DFT results

Calculations on Pd8Ge2Te in C2/m, monoclinic with r²SCAN yield a crystallographic density Dx of 10.64 g/cm³, an energy relative to the most stable decomposition products of 9 meV per atom, an E_coh per atom of 4.29 eV atom⁻¹ and a DOS at EF of 0.33 per eV per atom.